First-principles data

Calculations on Ta2MoZn [P4/mmm] with PET-MAD-S 1.6 (machine-learned potential) (remark: without LO-TO splitting) yield a highest-frequency Γ mode without LO–TO splitting of 219 cm-1.
Calculations on tetragonal MnGaAl [P42/mmc, #131] with HSE12s (remark: doubtful; without LO-TO splitting) yield a highest-frequency Γ mode without LO–TO splitting of 337 cm-1.